First-principles data

Task: estimate the GW (G0W0@PBEsol) result for ScNbF8 in Amm2, #38.
Answer: onset of strong absorption (10 per μm) 8.959 eV, reflectance at 589 nm 4.827 %, refractive index at 589 nm 1.563, extinction coefficient at 589 nm 0.000, refractive index at 193 nm 1.683 and extinction coefficient at 193 nm 0.000

Q: What does MGGAC give for NaYSSe in R3m, #160?
A: The onset of strong absorption (10 per μm) is 3.743 eV, the reflectance at 589 nm is 15.66 %, the refractive index at 589 nm is 2.310, the extinction coefficient at 589 nm is 0.000, the refractive index at 193 nm is 2.643 and the extinction coefficient at 193 nm is 1.220.